Computed values

An In atom (neighbours O at 2.08, 2.13, 2.22 and 2.22 Å; H at 1.84 Å; nearest metal Zn at 2.97 Å; 1.84 Å from the defect) at an O vacancy holding one H (charge +1; as H on metal; the missing O was bonded to 4 In; nearest metals In at 2.0 Å, In at 2.2 Å, In at 2.8 Å, In at 3.0 Å and In at 3.6 Å) in non-crystalline In-Zn oxide of metal composition In:Zn = 5:1 was studied in DFT (r2SCAN) (remark: not checked against measurements; a learned potential made the glass; without the cell's charged background, about 0.2 eV higher per unit of positive charge; with the core hole its sign may differ), where its initial-state In 1s binding-energy shift (relative to its element's mean in the defect-free film) equals 0.67 eV and its initial-state In 1s binding-energy shift (relative to the same atom without the defect) equals 0.31 eV. Within DFT (r2SCAN), an In atom (neighbours O at 2.10, 2.19, 2.22, 2.27 and 2.28 Å; H at 1.89 Å; nearest metal In at 3.24 Å; 1.89 Å from the defect) at an O vacancy holding two H (charge 0; as two H on metals; the missing O was bonded to 2 In and 2 Zn; nearest metals In at 2.2 Å, In at 2.2 Å, Zn at 2.6 Å, Zn at 3.1 Å and In at 3.7 Å) in amorphous oxide with a metal composition of In:Ga:Zn = 2:1:2 (remark: not checked against measurements; a learned potential made the glass; with the core hole its sign may differ) is found to have an initial-state In 1s binding-energy shift (relative to its element's mean in the defect-free film) of 0.10 eV and an initial-state In 1s binding-energy shift (relative to the same atom without the defect) of -0.13 eV. Within DFT (r2SCAN), an In atom (bonded to 4 O; 3.32 Å from the defect) at interstitial H (charge -1; as a hydroxyl; nearest metals In at 2.5 Å, Zn at 2.6 Å, In at 2.8 Å, Zn at 2.8 Å and Zn at 2.8 Å) in amorphous InGaZnO4 of low density (4.75 g/cm³) (remark: not checked against measurements; a learned potential made the glass; metals trap two of the electrons, and in HSE06 such forms are almost never as stable as charge +1; includes a lasting rearrangement of the glass; without the cell's charged background, about 0.2 eV higher per unit of positive charge; with the core hole its sign may differ) is found to have an initial-state In 1s binding-energy shift (relative to its element's mean in the defect-free film) of 0.42 eV and an initial-state In 1s binding-energy shift (relative to the same atom without the defect) of -0.02 eV. Within DFT (r2SCAN), an In atom (bonded to 4 O and 1 H; to 4 O without the defect; 2.03 Å from the defect) at interstitial H (charge -1; as H on metal; nearest metals Zn at 1.7 Å, In at 2.0 Å, In at 2.6 Å, Zn at 3.0 Å and Ga at 3.1 Å) in amorphous oxide with a metal composition of In:Ga:Zn = 5:1:6 (remark: not checked against measurements; a learned potential made the glass; usually not the lowest form at this charge; without the cell's charged background, about 0.2 eV higher per unit of positive charge; with the core hole its sign may differ) is found to have an initial-state In 1s binding-energy shift (relative to its element's mean in the defect-free film) of 0.15 eV and an initial-state In 1s binding-energy shift (relative to the same atom without the defect) of 0.06 eV. An In atom (bonded to 6 O; 3.94 Å from the defect) at interstitial H (charge -1; as a hydroxyl; nearest metals Ga at 2.5 Å, In at 2.8 Å, Zn at 2.8 Å, Zn at 3.2 Å and Ga at 3.3 Å) in amorphous oxide with a metal composition of In:Ga:Zn = 3:1:2 was studied in DFT (r2SCAN) (remark: not checked against measurements; a learned potential made the glass; it may ionize in a larger cell; metals trap two of the electrons, and in HSE06 such forms are almost never as stable as charge +1; without the cell's charged background, about 0.2 eV higher per unit of positive charge; with the core hole its sign may differ), where its initial-state In 1s binding-energy shift (relative to its element's mean in the defect-free film) equals -0.28 eV and its initial-state In 1s binding-energy shift (relative to the same atom without the defect) equals 0.09 eV. An In atom (neighbours O at 2.04, 2.13, 2.13, 2.16 and 2.20 Å; nearest metal Ga at 3.20 Å; 3.71 Å from the defect) at interstitial H (charge +1; as a hydroxyl; nearest metals In at 2.6 Å, In at 2.7 Å, In at 2.8 Å, Ga at 2.9 Å and In at 3.5 Å) in amorphous In-Ga oxide (In:Ga = 3:1) was studied in DFT (r2SCAN) (remark: not checked against measurements; a learned potential made the glass; without the cell's charged background, about 0.2 eV higher per unit of positive charge; with the core hole its sign may differ), where its initial-state In 1s binding-energy shift (relative to its element's mean in the defect-free film) equals -0.05 eV and its initial-state In 1s binding-energy shift (relative to the same atom without the defect) equals 0.42 eV. Within DFT (r2SCAN), an In atom (bonded to 6 O; 3.06 Å from the defect) at interstitial H (charge +1; as a hydroxyl; nearest metals Zn at 2.4 Å, Ga at 2.5 Å, In at 2.6 Å, In at 2.7 Å and In at 2.7 Å) in amorphous oxide with a metal composition of In:Ga:Zn = 2:1:1 (remark: not checked against measurements; a learned potential made the glass; without the cell's charged background, about 0.2 eV higher per unit of positive charge; with the core hole its sign may differ) is found to have an initial-state In 1s binding-energy shift (relative to its element's mean in the defect-free film) of -0.14 eV and an initial-state In 1s binding-energy shift (relative to the same atom without the defect) of 0.21 eV. Within DFT (r2SCAN), an In atom (bonded to 5 O; to 6 O without the defect; 3.89 Å from the defect) at an O vacancy holding two H (charge 0; as two H on metals; the missing O was bonded to 3 In and 1 Zn; nearest metals In at 2.1 Å, In at 2.2 Å, Zn at 2.3 Å, In at 3.1 Å and In at 3.2 Å) in amorphous oxide with a metal composition of In:Ga:Zn = 10:1:1 (remark: not checked against measurements; a learned potential made the glass; with the core hole its sign may differ) is found to have an initial-state In 1s binding-energy shift (relative to its element's mean in the defect-free film) of -0.17 eV and an initial-state In 1s binding-energy shift (relative to the same atom without the defect) of -0.16 eV. Within DFT (r2SCAN), an In atom (bonded to 6 O; 3.57 Å from the defect) at an O vacancy (charge +2; the missing O was bonded to 3 In and 1 Ga; nearest metals Ga at 2.1 Å, In at 2.5 Å, In at 2.5 Å, In at 2.7 Å and In at 3.3 Å) in amorphous oxide with a metal composition of In:Ga:Zn = 3:1:1 (remark: not checked against measurements; a learned potential made the glass; without the cell's charged background, about 0.2 eV higher per unit of positive charge; with the core hole its sign may differ) is found to have an initial-state In 1s binding-energy shift (relative to its element's mean in the defect-free film) of 0.04 eV and an initial-state In 1s binding-energy shift (relative to the same atom without the defect) of 0.07 eV. Within DFT (r2SCAN), an In atom (neighbours O at 2.05, 2.14, 2.15, 2.16, 2.29 and 2.48 Å; nearest metal Zn at 2.98 Å) in amorphous oxide with a metal composition of In:Ga:Zn = 1:1:2 (quenched sample no. 5, free of defects) (remark: not checked against measurements; a learned potential made the glass) is found to have an initial-state In 1s binding-energy shift (relative to its element's mean in the defect-free film) of -0.12 eV. An In atom (with a share of the trapped electrons; neighbours O at 2.12, 2.15, 2.28, 2.28 and 2.44 Å; nearest metal In at 3.09 Å; 2.09 Å from the defect) at an O vacancy (charge 0; the missing O was bonded to 3 In; nearest metals In at 1.7 Å, In at 2.1 Å, In at 2.3 Å, In at 3.3 Å and In at 4.0 Å) in amorphous In2O3 was studied in DFT (r2SCAN) (remark: not checked against measurements; a learned potential made the glass; the structure isn't a minimum in HSE06; it may ionize in a larger cell; with the core hole its sign may differ), where its initial-state In 1s binding-energy shift (relative to its element's mean in the defect-free film) equals 0.46 eV and its initial-state In 1s binding-energy shift (relative to the same atom without the defect) equals 0.44 eV. An In atom (bonded to 6 O; 3.20 Å from the defect) at interstitial H (charge -1; as H on metal; nearest metals Zn at 1.9 Å, In at 1.9 Å, In at 2.1 Å, In at 3.2 Å and In at 3.3 Å) in amorphous oxide with a metal composition of In:Ga:Zn = 2:2:1 was studied in DFT (r2SCAN) (remark: not checked against measurements; a learned potential made the glass; usually not the lowest form at this charge; without the cell's charged background, about 0.2 eV higher per unit of positive charge; with the core hole its sign may differ), where its initial-state In 1s binding-energy shift (relative to its element's mean in the defect-free film) equals -0.53 eV and its initial-state In 1s binding-energy shift (relative to the same atom without the defect) equals -0.29 eV. Within DFT (r2SCAN), an In atom (neighbours O at 2.10, 2.16, 2.17, 2.18, 2.28 and 2.32 Å; nearest metal Zn at 3.10 Å; 3.83 Å from the defect) at interstitial H (charge +1; as a hydroxyl; nearest metals In at 2.5 Å, In at 2.6 Å, In at 2.9 Å, In at 3.2 Å and Zn at 3.2 Å) in non-crystalline In-Zn oxide of metal composition In:Zn = 1:1 (remark: not checked against measurements; a learned potential made the glass; includes a lasting rearrangement of the glass; without the cell's charged background, about 0.2 eV higher per unit of positive charge; with the core hole its sign may differ) is found to have an initial-state In 1s binding-energy shift (relative to its element's mean in the defect-free film) of 0.11 eV and an initial-state In 1s binding-energy shift (relative to the same atom without the defect) of 0.29 eV. An In atom (bonded to 5 O; to 6 O without the defect; 3.66 Å from the defect) at an O vacancy (charge 0; the missing O was bonded to 4 In; nearest metals In at 1.9 Å, In at 2.1 Å, In at 2.2 Å, Ga at 3.3 Å and In at 3.6 Å) in non-crystalline In-Ga oxide of metal composition In:Ga = 1:2 was studied in DFT (r2SCAN) (remark: not checked against measurements; a learned potential made the glass; with the core hole its sign may differ), where its initial-state In 1s binding-energy shift (relative to its element's mean in the defect-free film) equals 0.27 eV and its initial-state In 1s binding-energy shift (relative to the same atom without the defect) equals -0.03 eV. Within DFT (r2SCAN), an In atom (bonded to 6 O; 2.98 Å from the defect) at an O vacancy holding two H (charge +2; as one H on metal and a hydroxyl; the missing O was bonded to 2 Ga and 1 Zn; nearest metals Ga at 1.9 Å, Ga at 2.0 Å, Zn at 2.9 Å, Ga at 3.3 Å and Ga at 3.3 Å) in amorphous oxide with a metal composition of In:Ga:Zn = 1:3:2 (remark: not checked against measurements; a learned potential made the glass; without the cell's charged background, about 0.2 eV higher per unit of positive charge; with the core hole its sign may differ) is found to have an initial-state In 1s binding-energy shift (relative to its element's mean in the defect-free film) of 0.76 eV and an initial-state In 1s binding-energy shift (relative to the same atom without the defect) of 0.22 eV. An In atom (bonded to 5 O; 2.56 Å from the defect) at interstitial H (charge -1; as H on metal; nearest metals Zn at 1.7 Å, In at 2.0 Å, In at 2.6 Å, Zn at 3.0 Å and Ga at 3.1 Å) in amorphous oxide with a metal composition of In:Ga:Zn = 1:2:1 was studied in DFT (r2SCAN) (remark: not checked against measurements; a learned potential made the glass; usually not the lowest form at this charge; without the cell's charged background, about 0.2 eV higher per unit of positive charge; with the core hole its sign may differ), where its initial-state In 1s binding-energy shift (relative to its element's mean in the defect-free film) equals 0.02 eV and its initial-state In 1s binding-energy shift (relative to the same atom without the defect) equals -0.06 eV. Within DFT (r2SCAN), an In atom (neighbours O at 2.06, 2.09, 2.17, 2.21, 2.22 and 2.31 Å; nearest metal Ga at 3.26 Å) in amorphous oxide with a metal composition of In:Ga:Zn = 2:3:1 (quenched sample no. 2, free of defects) (remark: not checked against measurements; a learned potential made the glass) is found to have an initial-state In 1s binding-energy shift (relative to its element's mean in the defect-free film) of -0.69 eV. An In atom (with a share of the trapped electrons; neighbours O at 2.11, 2.12, 2.23 and 2.63 Å; nearest metal In at 2.86 Å; 2.5 Å from the defect) at an O vacancy holding one H (charge -1; as H on metal; the missing O was bonded to 2 In and 1 Zn; nearest metals In at 2.0 Å, Zn at 2.3 Å, In at 2.5 Å, Ga at 2.8 Å and Ga at 3.4 Å) in amorphous oxide with a metal composition of In:Ga:Zn = 3:2:1 was studied in DFT (r2SCAN) (remark: not checked against measurements; a learned potential made the glass; it may ionize in a larger cell; metals trap two of the electrons, and in HSE06 such forms are almost never as stable as charge +1; without the cell's charged background, about 0.2 eV higher per unit of positive charge; with the core hole its sign may differ), where its initial-state In 1s binding-energy shift (relative to its element's mean in the defect-free film) equals 0.02 eV and its initial-state In 1s binding-energy shift (relative to the same atom without the defect) equals 0.42 eV. Within DFT (r2SCAN), an In atom (bonded to 6 O; 3.67 Å from the defect) at an O vacancy (charge +2; the missing O was bonded to 4 In; nearest metals In at 2.3 Å, In at 2.3 Å, In at 2.6 Å, In at 2.6 Å and In at 3.3 Å) in amorphous oxide with a metal composition of In:Ga:Zn = 4:2:3 (remark: not checked against measurements; a learned potential made the glass; without the cell's charged background, about 0.2 eV higher per unit of positive charge; with the core hole its sign may differ) is found to have an initial-state In 1s binding-energy shift (relative to its element's mean in the defect-free film) of 0.31 eV and an initial-state In 1s binding-energy shift (relative to the same atom without the defect) of 0.23 eV. Within DFT (r2SCAN), an In atom (neighbours O at 2.05, 2.06, 2.13, 2.17 and 2.20 Å; nearest metal Ga at 3.07 Å) in amorphous In-Ga oxide (In:Ga = 1:1) (defect-free, quenched sample 2) (remark: not checked against measurements; a learned potential made the glass) is found to have an initial-state In 1s binding-energy shift (relative to its element's mean in the defect-free film) of -0.14 eV. An In atom (bonded to 6 O; 3.46 Å from the defect) at an O vacancy holding one H (charge +1; as H on metal; the missing O was bonded to 3 In; nearest metals In at 1.8 Å, In at 2.1 Å, In at 3.5 Å, In at 3.6 Å and In at 3.6 Å) in non-crystalline In-Zn oxide of metal composition In:Zn = 2:1 was studied in DFT (r2SCAN) (remark: not checked against measurements; a learned potential made the glass; includes a lasting rearrangement of the glass; without the cell's charged background, about 0.2 eV higher per unit of positive charge; with the core hole its sign may differ), where its initial-state In 1s binding-energy shift (relative to its element's mean in the defect-free film) equals -0.15 eV and its initial-state In 1s binding-energy shift (relative to the same atom without the defect) equals 0.15 eV. Within DFT (r2SCAN), an In atom (bonded to 5 O; 3.49 Å from the defect) at an O vacancy holding one H (charge -1; as H on metal; the missing O was bonded to 3 In; nearest metals In at 2.1 Å, In at 2.1 Å, In at 2.3 Å, In at 3.5 Å and Zn at 3.5 Å) in non-crystalline In-Zn oxide of metal composition In:Zn = 1:5 (remark: not checked against measurements; a learned potential made the glass; it may ionize in a larger cell; metals trap two of the electrons, and in HSE06 such forms are almost never as stable as charge +1; without the cell's charged background, about 0.2 eV higher per unit of positive charge; with the core hole its sign may differ) is found to have an initial-state In 1s binding-energy shift (relative to its element's mean in the defect-free film) of -0.19 eV and an initial-state In 1s binding-energy shift (relative to the same atom without the defect) of -0.10 eV.